When the band of the Si-O stretch of OH bonded to Hf and Si (one mode per cell) at the reacting site after the step Hf-O-H* + ZnEt2 → Hf-O-ZnEt* + C2H6 (earlier: HfCl4 binds at O-H and loses Cl as HCl, then H2O replaces the grafted group's Cl with OH, releasing HCl (three times)) on hydroxylated α-cristobalite SiO2(101) (single silanols, 4.9 OH/nm²) (1.6 nm² cell) is calculated with DFT-PBEsol (remark: not checked against measurements; another conformer than in r2SCAN+rVV10; the product may have lower forms; rough, from few k-points), the per-cell infrared absorption intensity summed over x and y in the surface plane is 170 km/mol.
We ran rev-vdW-DF2 on the band of the antisymmetric Hf-O stretch of O bonded to three Hf (mixed with the skeletal bend at Hf bonded to seven O; one mode per cell) at the reacting site before the step HfCl3* → HfCl2* + Cl* (earlier: HfCl4 dissociates at its bond to Cl) on m-HfO2(-111) surface without adsorbates (1.3 nm² cell) (remark: such values missed their lab check in r2SCAN+rVV10) and found that its harm. freq. is 684 cm⁻¹.